First-principles data

TM gives Si substituting for Ti (Si_Ti) in delta′-Ti2N (doped with 2.78% silicon) a density of states N(E) averaged over approximately EF ± 0.4 eV of 0.485 states/eV per atom.
DFT (LDA) gives As substituting for Ge (As_Ge) (next to 6 Os and 3 Sc) in hexagonal ScOsGe (P-62m) (1/9 substitution) a density of states N(E) averaged over approximately EF ± 0.4 eV of 0.355 states/eV per atom.
DFT-r2SCAN predicts that ScZrZn2 (Fm-3m) has a density of states N(E) averaged over approximately EF ± 0.4 eV of 0.766 states/eV per atom.
r²SCAN+rVV10 gives a neutral Co-on-Ni antisite (Co_Ni) in tetragonal TaCo2Ni (P4/mmm) (32-atom simulation cell) a density of states N(E) averaged over approximately EF ± 0.4 eV of 0.361 states/eV per atom, a spin polarization near the Fermi level of -66.47 %, a net magnetic moment of the simulation cell (spin only) of 7.943 Bohr magnetons and a highest spin magnetic moment among all atomic sites of 0.691 Bohr magnetons.
DFT-HSE06 gives Ge substituting for Si in Nb5Cu4Si4 (I4/m) (1 in 12) a density of states N(E) averaged over approximately EF ± 0.4 eV of 0.249 states/eV per atom.
DFT (LDA) predicts that orthorhombic LaYAuSi3 (Fmmm) has a density of states N(E) averaged over approximately EF ± 0.4 eV of 0.357 states/eV per atom.
HISS gives tetragonal Nb8N (P42/mnm) a density of states N(E) averaged over approximately EF ± 0.4 eV of 0.673 states/eV per atom.
HSE12s gives Au substituting for Mg (Au_Mg) (next to 2 Ga, 8 Mg and 2 Zn) in orthorhombic Mg6ZnGa (Fmmm) (1/24 substitution) a density of states N(E) averaged over approximately EF ± 0.4 eV of 0.357 states/eV per atom.
vdW-DF2 predicts that TiW (R3) has a density of states N(E) averaged over approximately EF ± 0.4 eV of 1.120 states/eV per atom.
DFT-r2SCAN gives triclinic HfSc8Ge3N3 (P1) (near configuration) a density of states N(E) averaged over approximately EF ± 0.4 eV of 0.583 states/eV per atom.
DFT-PBEsol predicts that orthorhombic Ca3Zn4 (Immm) has a density of states N(E) averaged over approximately EF ± 0.4 eV of 0.684 states/eV per atom.
DFT-r2SCAN gives a neutral Rh monovacancy (V_Rh) (12-fold site) in tetragonal YRh3P (I4mm) (25-atom simulation cell) (remark: doubtful: the average over energy may be far from the value at the Fermi level itself, and can even change the other way) a density of states N(E) averaged over approximately EF ± 0.4 eV of 0.530 states/eV per atom.